With RPA@r2SCAN, we obtain for tin(IV) oxide (Pnma) a heat of formation of -1.8 eV per atom. In the lab, SnO2 (rutile, P42/mnm) shows a formation enthalpy of -138.8 kcal/mol.
With PET-MAD-S 1.6 (machine-learned potential), we obtain for Ti2NbAl9 (Fmmm) a heat of formation of -0.4 eV per atom.
Calculations on ordered In0.5Al0.5Sn (P4/mmm) with r2SCAN-L yield a heat of formation of 0.2 eV per atom.
Calculations on Cu2SSeSiTe2Zn (Cm) with MACE-MPA-0 (machine-learned potential) yield a heat of formation of -0.3 eV per atom.